Computed values

pristine RuAl(110), ordered monolayer of the thiol C12H10S (R-SH → RS* + ½ H2, R = biphenyl-4-yl) / r2SCAN+rVV10 on rev-vdW-DF2 geometries (remark: this kind of calculation missed its lab check; r2SCAN+rVV10's magnetism here may be an artefact; at one density or more, a ring has leant over, and binds through its carbons) / more stable of the coverages 3.19 and 3.99 by energy per molecule: 3.19 molecules/nm²